B1 Ir1 Rh2 Zr1 (P4/mmm, No. 123)
functional: DFT-r2SCAN
fraction of incident sunlight absorbed by an opaque specimen: 47 %
luminous transmittance of a 10 nm thick film: 24 %
energy width ΔE of the hyperbolic window: 0.00 eV
mean interband ε″ (800–2500 nm): 31

C3 S2 Te1 Y6 (C2/m, No. 12)
functional: DFT-r2SCAN
fraction of incident sunlight absorbed by an opaque specimen: 67 %
luminous transmittance of a 10 nm thick film: 45 %
energy width ΔE of the hyperbolic window: 0.00 eV
mean interband ε″ (800–2500 nm): 6.0

ordered Ba0.5Sr0.5Pt (Amm2, No. 38)
functional: DFT-r2SCAN
fraction of incident sunlight absorbed by an opaque specimen: 56 %
luminous transmittance of a 10 nm thick film: 35 %
energy width ΔE of the hyperbolic window: 0.00 eV
mean interband ε″ (800–2500 nm): 19

Ca4InBi (P4/mmm)
functional: DFT-r2SCAN
fraction of incident sunlight absorbed by an opaque specimen: 63 %
luminous transmittance of a 10 nm thick film: 38 %
energy width ΔE of the hyperbolic window: 0.00 eV
mean interband ε″ (800–2500 nm): 7.6

As1 Cu3 S2 Se2 (Fmm2, No. 42)
functional: DFT-r2SCAN
fraction of incident sunlight absorbed by an opaque specimen: 66 %
luminous transmittance of a 10 nm thick film: 47 %
energy width ΔE of the hyperbolic window: 0.00 eV
mean interband ε″ (800–2500 nm): 14

dicopper tin trisulfide (Cu2SnS3) (Cmc21, No. 36)
functional: DFT-r2SCAN
fraction of incident sunlight absorbed by an opaque specimen: 70 %
luminous transmittance of a 10 nm thick film: 51 %
energy width ΔE of the hyperbolic window: 0.00 eV
mean interband ε″ (800–2500 nm): 4.9

O12 Po1 Tl6 (R-3, No. 148)
functional: DFT-r2SCAN
fraction of incident sunlight absorbed by an opaque specimen: 79 %
luminous transmittance of a 10 nm thick film: 69 %
energy width ΔE of the hyperbolic window: 0.00 eV
mean interband ε″ (800–2500 nm): 1.7

Mo1 Ta2 Te6 (C2/m, No. 12)
functional: r2SCAN+rVV10
fraction of incident sunlight absorbed by an opaque specimen: 61 %
luminous transmittance of a 10 nm thick film: 33 %
energy width ΔE of the hyperbolic window: 0.00 eV
mean interband ε″ (800–2500 nm): 12

Cd1 Li2 Sn1 (F-43m, No. 216)
functional: DFT-r2SCAN
fraction of incident sunlight absorbed by an opaque specimen: 45 %
luminous transmittance of a 10 nm thick film: 16 %
mean interband ε″ (800–2500 nm): 15

Au1 Cs1 Li1 Sb1 (R3m, No. 160)
functional: r2SCAN+rVV10
fraction of incident sunlight absorbed by an opaque specimen: 66 %
luminous transmittance of a 10 nm thick film: 41 %
energy width ΔE of the hyperbolic window: 0.00 eV
mean interband ε″ (800–2500 nm): 6.7

ordered Hg0.5Zn0.5F3 (P-1, No. 2)
functional: DFT-r2SCAN
fraction of incident sunlight absorbed by an opaque specimen: 72 %
luminous transmittance of a 10 nm thick film: 67 %
energy width ΔE of the hyperbolic window: 0.00 eV
mean interband ε″ (800–2500 nm): 9.7

In1 Ir1 Ru1 Ti1 (F-43m, No. 216)
functional: DFT-r2SCAN
fraction of incident sunlight absorbed by an opaque specimen: 45 %
luminous transmittance of a 10 nm thick film: 17 %
mean interband ε″ (800–2500 nm): 18